orthorhombic Ba4Zn5As4O3(310) surface (space group Pmna, #53)
functional: r2SCAN
remark: on (310), C next to Ba, H to O
adsorption energy ΔE_ads of CH4 dissociated into neighboring fragments, calculated with r2SCAN: 0.09 eV

Ba3Ag4 (space group R-3)
functional: r2SCAN+rVV10
remark: with most of the surface rearranged
elongation of the crystal's equilibrium form: 1.04
equilibrium crystal shape (ECS) flatness: 1
Wulff area fraction of the main facet family: 31 %
Wulff-averaged surface energy: 0.57 J m⁻²
nanoparticle formation energy (size 5 nm): -0.039 eV atom⁻¹
sphericity of the Wulff shape: 0.97

L12 Ni3Ge(111) surface (space group Pm-3m, #221)
functional: r2SCAN+rVV10
surface energy γ: 2.14 J m⁻²

Zn8TeSe4S3 (space group P3m1)
functional: r2SCAN
incompressibility: 66 GPa

InGaN2 (space group Pna21)
functional: r2SCAN
cell volume per atom: 13.3 Å^3/atom

tetragonal SrRu2Al2B (space group P4/mmm, #123)
functional: r2SCAN
cell volume per atom: 17.0 Å^3/atom

tetragonal FeCoAl2 (space group P4/mmm, #123)
functional: r2SCAN
theoretical density: 5.97 g cm⁻³
energy above the convex hull of competing phases: 44 meV/atom
cohesive energy per atom: 4.49 eV atom⁻¹
D(EF): 0.44 per eV per atom

Mn3Pt4Al (space group P4/mmm)
functional: r2SCAN
maximum local magnetic moment: 4.06 μB
spontaneous magnetization: 0.00 T
absolute DOS spin polarization at EF: 0.00 %
FM stabilisation energy against the most favourable competing order: -166 meV per magnetic atom

Na11Zr24N36 (space group Cm)
functional: r2SCAN
cell volume per atom: 13.5 Å^3/atom

rhombohedral CaPb2MgO6 (space group R-3, #148), neutral vacancy on the O sublattice (VO), in the oxygen-rich limit
functional: r2SCAN
energy of formation: 2.33 eV

hexagonal Zn2Ti3O8 (space group P6_3mc, #186)
functional: r2SCAN+rVV10
cell volume per atom: 10.8 Å^3/atom

NaRh5P3 (space group Pnma)
functional: r2SCAN
net magnetization: 0.00 μB/atom